Calculated properties

Y2ScN3 (P-3m1, #164), bands: hse06, direction: fastest, kelvin: 300, field: 300, length: 50, mass: 0.38 by ensemble Monte Carlo (on r²SCAN's valleys corrected by HSE06, with an input set by hand) (remark: with an input chosen by hand, with imaginary phonons left out) => v_drift (electrons, F = 300 kV/cm) 1.79 10⁷ cm/s, mean electron energy ⟨E⟩ (F = 300 kV/cm) 0.221 eV, mean electron velocity over the first 50 nm of travel (E = 300 kV/cm) 1.70 10⁷ cm/s, μe along the field (Monte Carlo) 320 cm²/Vs
ordered Mg0.5Zn0.5O (Pna21, #33), bands: hse06, direction: fastest, kelvin: 300, field: 300, length: 50 by ensemble Monte Carlo (on r²SCAN's valleys corrected by HSE06) => v_drift (electrons, F = 300 kV/cm) 1.99 10⁷ cm/s, mean electron energy ⟨E⟩ (F = 300 kV/cm) 0.157 eV, mean electron velocity over the first 50 nm of travel (E = 300 kV/cm) 1.88 10⁷ cm/s, μe along the field (Monte Carlo) 310 cm²/Vs